As measured, MgTe (zincblende, F-43m) has a band gap of 3.4 eV (direct, low temperature). GW (G0W0 from PBE) predicts that MgTe (P6422) has a calculated lowest direct band-gap energy E$_{dir}$ of 2.622 eV.
PBE+D3(BJ) gives Hf$_{2}$PtS$_{8}$Sn (P2/m) (-2.4% uniaxial strain along [100]) a unit cell dimension a of 6.084 Å, a lattice constant b of 3.624 Å, a cell parameter along the c axis of 11.27 Å, a crystal density of 6.195 g/cm³, an avg. NN distance r$_{NN}$ of 2.467 Å and a shortest Hf nearest-neighbour distance of 2.508 Å.
MACE-MPA-0 (machine-learned potential) predicts that Sr2ZrRuO6 (C2/m) has a lowest zone-centre optic mode frequency (negative when imaginary) of 60.42 cm⁻¹.
WC gives Al$_{2}$NP (P-4m2) (on the lattice of Ga2NP) a calculated lowest direct band-gap energy E$_{dir}$ of 1.134 eV.